Calculated properties

amorphous Al42Hf36Y22 oxide / r2SCAN+rVV10 (remark: a learned potential made the glass) / Cahill-Watson-Pohl minimum thermal conductivity at T = 300 K: 1.0 W/(m K) / Cahill–Pohl κ$_{min}$ in the high-temperature limit: 1.2 W/(m K) / longitudinal sound velocity v$_l$: 5.42 km/s / transverse sound speed c$_T$: 2.92 km/s
amorphous Ga64In36 oxide / r2SCAN+rVV10 (remark: a learned potential made the glass) / Cahill-Watson-Pohl minimum thermal conductivity at T = 300 K: 0.99 W/(m K) / Cahill–Pohl κ$_{min}$ in the high-temperature limit: 1.1 W/(m K) / longitudinal sound velocity v$_l$: 5.36 km/s / transverse sound speed c$_T$: 2.73 km/s